First-principles data

DFT (r2SCAN) predicts that the point defect Ge_Si (6-fold site) in benitoite-type BaSi4O9 (on 1 of 8 sublattice sites) (remark: doubtful) has an energy of substitution of 3.19 eV.
DFT (PBEsol) predicts that the point defect Ta_Sc in Sc2Si3 (Fdd2, #43) (on 1 of 12 sublattice sites) has an energy of substitution of 1.04 eV.
hybrid DFT (HSE06) predicts that the point defect N_O (site 3 of 4) in Bi2GeO5 (Cm, #8) (on 1 of 20 sublattice sites) has an energy of substitution of 5.21 eV.
hybrid DFT (HSE06) gives the point defect Sn_In (site 3 of 3) in In3GaAs4 (P-4m2, #115) (on 1 of 12 sublattice sites) (remark: doubtful) an energy of substitution of 1.23 eV.
DFT (PBEsol) gives the point defect Zn_Au (site 1 of 3) in ScAu3O6 (P-1, #2) (on 1 of 9 sublattice sites) an energy of substitution of -1.51 eV.
rSCAN predicts that the point defect Zr_Ti in Ti6Rh7Al16 (Fm-3m, #225) (on 1 of 6 sublattice sites) (remark: doubtful: it includes the strain energy of another functional's geometry) has an energy of substitution of -0.46 eV.
rVV10 gives the point defect Hf_Bi (site 1 of 3) in Bi3InSe6 (Cm, #8) (on 1 of 9 sublattice sites) (remark: doubtful) an energy of substitution of -1.88 eV.
DFT (PBEsol) predicts that the point defect Re_Cd in cadmoselite (cadmium selenide) (on 1 of 18 sublattice sites) (remark: doubtful) has an energy of substitution of 4.47 eV.
r2SCAN+SOC gives the point defect Sr_La in LaNi2In (P63/mmc, #194) (on 1 of 8 sublattice sites) (remark: doubtful: it includes the strain energy of another functional's geometry) an energy of substitution of 0.76 eV.
DFT (PBEsol) gives the point defect S_Sb in SrMn2Sb2 (P-3m1, #164) (on 1 of 12 sublattice sites) an energy of substitution of -1.20 eV.
vdW-DF-cx predicts that the point defect O_N (next to 3 V and 3 W) in CrV2WN4 (P-6m2, #187) (on 1 of 16 sublattice sites) (remark: doubtful: it includes the strain energy of another functional's geometry) has an energy of substitution of 0.14 eV.
DFT (r2SCAN) predicts that Bi substituting for Sn in ZnAl2SnN4 (Pm) (1 in 4) has an energy of substitution of 2.92 eV.
DFT (PBEsol) predicts that Cl substituting for Te (5-fold site) in Sc3Te4 (Cmmm) (1 in 16) has an energy of substitution of -0.26 eV.
DFT (r2SCAN) gives the point defect Y_Tb in terbium dialuminide (TbAl2) (Fd-3m, #227) (on 1 of 8 sublattice sites) an energy of substitution of -0.14 eV.
DFT (r2SCAN) gives the point defect Se_S (site 4 of 7) in CdZn6S7 (R3m, #160) (on 1 of 21 sublattice sites) an energy of substitution of 0.33 eV.
hybrid DFT (HSE06) predicts that the point defect Li_Ca in CaCu2O3 (Pmmn, #59) (on 1 of 8 sublattice sites) (remark: doubtful: the cells may differ in a second way, such as a distortion that only some of them made, so their differences needn't come from the stated change) has an energy of substitution of 2.71 eV.
DFT (r2SCAN) predicts that the point defect Mn_Pd in pyrite-type palladium diselenide (on 1 of 8 sublattice sites) has an energy of substitution of 0.15 eV.
BEEF-vdW gives W substituting for Cr in V4CrMn3 (P4/mmm) (1 in 4) (remark: doubtful: it includes the strain energy of another functional's geometry) an energy of substitution of 0.54 eV.
vdW-DF-C09 predicts that the point defect Ga_Ni in MgRh2NiN (P4/mmm, #123) (on 1 of 6 sublattice sites) (remark: doubtful: it includes the strain energy of another functional's geometry) has an energy of substitution of 0.44 eV.
DFT (r2SCAN) gives the point defect Ge_Ga in Ga2SiS (I-42d, #122) (on 1 of 20 sublattice sites) an energy of substitution of 1.48 eV.
DFT (PBEsol) predicts that the point defect Ta_Au (next to 10 Au and 2 Sn) in zeta′-Au5Sn (on 1 of 20 sublattice sites) has an energy of substitution of 0.41 eV.
DFT (PBEsol) predicts that the point defect Cd_Ru in ruthenium monoboride (RuB) (P-6m2, #187) (on 1 of 18 sublattice sites) has an energy of substitution of 4.25 eV.
MS-B86bl gives I substituting for Cl in Rb2NbCl6 (Fm-3m) (1 in 24) (remark: doubtful: it includes the strain energy of another functional's geometry) an energy of substitution of 1.03 eV.
DFT (PBEsol) gives the point defect Lu_Nb in NbIr (P4/mmm, #123) (on 1 of 16 sublattice sites) (remark: doubtful) an energy of substitution of 0.28 eV.